We ran ωB97X-D3(BJ) on gaseous P(NEt2)2(OH)⁺ (doublet, cation of: bis(diethylamino)(hydroxy)phosphine) and found that its highest Hirshfeld spin population on one diethylamido ligand is 0.34 and its sum of Hirshfeld spin populations on O and H of the hydroxo ligand is 0.09.